compound & symmetry & functional & remark & enthalpy of mixing ΔH$_{mix}$ from the F$\bar{4}$3m end members CdS and CdSe [meV atom⁻¹] \\
\hline
ordered CdSe$_{0.5}$S$_{0.5}$ & P$\bar{4}$m2, tetragonal & LDA (VWN) & doubtful: it includes the strain energy of another functional's geometry & 5.591 \\